DFT results

r2SCAN+rVV10 run on polar orthorhombic (Pca21) HfO2 with Gd on 6.25% of the cation sites and Ta on 6.25% of the cation sites, stress-free, one quasi-random Hf28Gd2Ta2O64 cell, uniform polarization reversal with oxygen crossing the cation planes, through Pbcm (remark: 4f levels left out) finished: volume per cation site (at the transition state) = 32.65 Å³, calculated band gap (at the transition state) = 4.23 eV
r2SCAN+rVV10 run on Y,Si-codoped polar orthorhombic (Pca2_1) HfO₂ with Y on 6.25% and Si on 3.12% of the cation sites and compensating vacancies on 1.56% of the O sites, 0 GPa, one Hf₂₉Y₂SiO₆₃ quasirandom supercell, spatially uniform +P to −P switching, tetragonal pathway finished: volume per cation site (at the transition state) = 33.47 Å³, calculated band gap (at the transition state) = 4.29 eV
r2SCAN+rVV10 run on layered hexagonal (held flat) GaN with In on 33.3% of the cation sites, clamped to the wurtzite phase's (0001) plane at 0% biaxial strain, one quasi-random Ga32In16N48 cell finished: volume per cation site = 24.77 Å³, c/a ratio = 1.599, mean in-plane stress (positive if tensile) = -15.8 GPa
r2SCAN+rVV10 run on orthorhombic Pca2₁ HfO₂, coherent with the (011) plane of the polar phase at 0% biaxial strain, in its own most stable orientation finished: volume per cation site = 33.10 Å³, mean in-plane stress (positive if tensile) = 0.0 GPa
r2SCAN+rVV10 run on tetragonal (P42/nmc) ZrO2 with Y on 18.8% of the cation sites and compensating vacancies on 4.69% of the O sites, stress-free, one quasi-random Zr26Y6O61 cell (remark: nearer to cubic than to tetragonal) finished: volume per cation site = 33.99 Å³
r2SCAN+rVV10 run on 6.25 cat.% Sn-doped tetragonal HfO₂ (P42/nmc) with 1.56% uncompensated O vacancies per O site, zero pressure, one Hf₃₀Sn₂O₆₃ SQS (remark: the tetragonal cell is distorted, and is tetragonal only on average) finished: volume per cation site = 33.24 Å³
r2SCAN+rVV10 run on Mg-doped polar orthorhombic ZrO₂ (Pca2₁) with Mg on 3.12% of cation sites and charge-compensating vacancies on 1.56% of O sites, (001) film, -2% biaxial strain, one Zr₃₁MgO₆₃ SQS, lowest-barrier unconstrained switching path found, 32 f.u. finished: volume per cation site (at the transition state) = 33.01 Å³, calculated band gap (at the transition state) = 4.03 eV
r2SCAN+rVV10 run on wurtzite Al0.75Sc0.25N with Y on 8.33% of the cation sites, (0001) film at -2% biaxial strain, one quasi-random Al32Sc12Y4N48 cell, uniform polarization reversal through the layered hexagonal structure finished: volume per cation site (at the transition state) = 21.04 Å³, c/a ratio (at the transition state) = 1.458, calculated band gap (at the transition state) = 1.96 eV